DFT results

NbWIr₆ intermetallic [P6̄m2] (+2% uniaxial strain along [0001], other dimensions held) was studied in revPBE, where its computed band gap equals 0.00 eV.
Within PBE, Ge₃Sn [R3m] (-3% uniaxial strain along [11-20]) is found to have a computed band gap of 0.00 eV.
Within r2SCAN, a two-dimensional structure of TaHf₂S₂Se₄ is found to have a computed band gap of 0.00 eV.
Within HSE06, zincblende CdS [F4̄3m] is found to have a computed band gap of 1.74 eV. Measurements on it find a band gap of 2.4 eV (sphalerite).
AlTaO4 [I41md] (+1.5% biaxial strain in the (001) plane) was studied in HSE06@PBE, where its computed band gap equals 4.66 eV.
Within GW (G0W0 from LDA), the indium aluminum nitride In₂AlN₃ [P3m1] is found to have a computed band gap of 0.94 eV.
the calcium iron tantalum oxide Ca₂FeTaO₆ [P4/mmm] (on the lattice of Pb2FeTaO6) was studied in PBE, where its computed band gap equals 0.00 eV.
Cd₄TeSSe₂ [P3m1] (-3% biaxial strain in the (0001) plane) was studied in PBEsol, where its computed band gap equals 0.00 eV.